First-principles data

PBEsol gives Ir on Ge's site in diamond-cubic Ge (space group Fd-3m) (charge -1) (remark: rough, as its electronic state depends on the k-points; the host's gap nearly or wholly closes in this functional; the force constants are rough; sensitive to a small gap between the defect's levels) an on-site force constant of Ir (softest direction) of 16.3 eV/Å², an on-site force constant of Ir (intermediate direction) of 16.3 eV/Å² and an on-site force constant of Ir (stiffest direction) of 21.1 eV/Å².
r2SCAN gives Ga-site Ir (Ir(Ga)) in β-Ga2O3 (octahedral Ga site, neutral charge state) an on-site force constant of Ir (softest direction) of 33.1 eV/Å², an on-site force constant of Ir (intermediate direction) of 41.5 eV/Å² and an on-site force constant of Ir (stiffest direction) of 43.6 eV/Å².